Crystal & Symmetry & Method & Transverse speed of sound in a polycrystal [km/s] & Elastic Debye temperature [K] \\
\hline
TiV3In2 & Amm2 & DFT (r2SCAN) & 3.199 & 416.6 \\
Cu4 Hf1 Si4 Ti2 & Imm2, #44 & PET-OMAD-S (machine-learned potential) & 3.224 & 446.9 \\
Al2 Ga1 Gd3 Ni3 & Amm2, #38 & SevenNet-0 (machine-learned potential) & 1.723 & 219.3 \\
Fe2 Mn2 Ni5 Pt4 & Cm, #8 & PET-OMat-S (machine-learned potential) & 2.430 & 344.0 \\